DFT results

With r²SCAN, we obtain for ScGaSiO5 in P21/c a volume of 12.3 Å³/atom.
With r2SCAN+rVV10, we obtain for monoclinic AsF₆B in P2₁, No. 4 a formation energy of -2.64 eV atom⁻¹.
With r²SCAN, we obtain for rhombohedral Ca₄P₂Se in R3̄m, No. 166 a net magnetization of 0.00 μ_B/atom.
Calculations on monoclinic B₄O₅S in C2, No. 5 with r2SCAN+rVV10 yield a compression modulus of 40 GPa.
Calculations on monoclinic V₂TiO₆ in P2₁/m, No. 11 with r²SCAN yield a calculated Eg^dir of 0.15 eV.
With r2SCAN+U, we obtain for tetragonal Ti₂La₂O₃Te₂ in I4/mmm, No. 139 a maximum local moment m_max of 1.12 μB, a μ_0M_s of 0.00 T and an energetic preference for ferromagnetism over the lowest-lying alternative ordering of -289 meV per magnetic atom.
Calculations on tetragonal TcSrO₃ in I4/mcm, No. 140 with r²SCAN yield a volume of 12.4 Å³/atom.
Calculations on Fe3Zn3C in Pbcm with PBEsol yield a volumetric mass density of 8.23 g cm⁻³, an energy relative to competing phases of 37 meV atom⁻¹ and an electronic density of states at the Fermi level N(EF) of 0.62 per eV per atom.
Calculations on ScMn3P3 in P21/m with r2SCAN+rVV10 yield a maximum local moment m_max of 3.13 μB, a μ_0M_s of 0.00 T, a magnitude of the spin polarization at the Fermi level of 0.00 % and an energetic preference for ferromagnetism over the lowest-lying alternative ordering of -169 meV per magnetic atom.
Calculations on triclinic Fe₃Li₂N₃ in P1, No. 1 with r²SCAN yield a formation energy of -0.26 eV atom⁻¹.
With an optimally tuned hybrid with spin-orbit coupling, we obtain for AgHg3Si2OF13 in R3m a calculated bandgap energy of 4.21 eV.
Calculations on hexagonal GaTi₄B₆ in P6̄m2, No. 187 with the RPA on formation and cohesion (on r2SCAN's orbitals) yield a RPA cohesive energy of 5.91 eV atom⁻¹.
Calculations on MoMn in Fd-3m (double counting: fixed, bands: r2scan, kelvin: 600) with r2SCAN+DMFT at 600 K with a fixed double counting yield a magnetic-ion contribution to the states at the poorer edge of the DMFT gap (0 if there is no gap or a wide band sets it) of 0.00 %.
With r2SCAN+U, we obtain for trigonal MnBaO₂ in P3₁21, No. 152 a volumetric mass density of 5.31 g cm⁻³ and an energy relative to competing phases of -2 meV atom⁻¹.
With r2SCAN+rVV10, we obtain for InAlSn3N4 in Pc a volume of 15.7 Å³/atom.
With r²SCAN, we obtain for orthorhombic Ni₂Co in Pnma, No. 62 a volumetric mass density of 9.22 g cm⁻³, an energy of cohesion of 4.66 eV atom⁻¹ and an electronic density of states at the Fermi level N(EF) of 1.05 per eV per atom.
With r²SCAN, we obtain for Ca2OSe in P4/nmm a volumetric mass density of 3.38 g cm⁻³ and an energy of cohesion of 5.02 eV atom⁻¹.
With r²SCAN, we obtain for a (2 0 1)-oriented monoclinic ZnMn₈Ti₂Hf surface in Cm, No. 8 a surface energy per unit area of 1.98 J m-2.
With r2SCAN+U, we obtain for monoclinic NiCuO₂ in C2/m, No. 12 a volumetric mass density of 6.65 g cm⁻³ and an energy relative to competing phases of 31 meV atom⁻¹.
With r²SCAN, we obtain for monoclinic GaCoBaN₂ in C2/c, No. 15 a net magnetization of 0.00 μ_B/atom.
Calculations on monoclinic GaHgTe₂Cl in Cm, No. 8 with HSE06 yield a calculated bandgap energy of 1.83 eV.
Calculations on triclinic TaMnBaO₅ in P1̄, No. 2 with r2SCAN+U yield a maximum local moment m_max of 3.37 μB, a μ_0M_s of 0.00 T and an energetic preference for ferromagnetism over the lowest-lying alternative ordering of -8 meV per magnetic atom.
Calculations on tetragonal Rb₂SCl₄ in I4/mmm, No. 139 with HSE06 yield a calculated Eg^dir of 3.55 eV.
With r²SCAN, we obtain for Mn4NiRhAlGe in Pmm2 a formation energy of -0.37 eV atom⁻¹.
With r²SCAN, we obtain for orthorhombic Co₃NdSr in Cmc2₁, No. 36 a volume of 20.3 Å³/atom.
Calculations on Sn2TeO6 in P21/c (no spin) with r2SCAN+rVV10 yield a volumetric mass density of 6.54 g cm⁻³ and an energy of cohesion of 4.54 eV atom⁻¹.
Calculations on orthorhombic C₃S₂ in Cmce, No. 64 with the RPA on formation and cohesion (on r2SCAN's orbitals) yield a RPA cohesive energy of 4.68 eV atom⁻¹ and an energy of formation from the elements within the RPA of 0.67 eV atom⁻¹.
Calculations on monoclinic WAgOF₅ in C2/c, No. 15 with r²SCAN yield a volume of 15.0 Å³/atom.
With r2SCAN+rVV10, we obtain for BiPtO4 in P2 a volumetric mass density of 10.03 g cm⁻³, an energy relative to competing phases of 69 meV atom⁻¹, an energy of cohesion of 4.28 eV atom⁻¹ and an electronic density of states at the Fermi level N(EF) of 0.23 per eV per atom.
Calculations on rhombohedral Co₈Ge in R3̄, No. 148 with r²SCAN yield a volume of 11.2 Å³/atom.
Calculations on tetragonal WVSi₂ in I4mm, No. 107 with r²SCAN yield a volume of 15.4 Å³/atom.
With r²SCAN, we obtain for tetragonal FeErC in P4₂/mmc, No. 131 a formation energy of -0.32 eV atom⁻¹.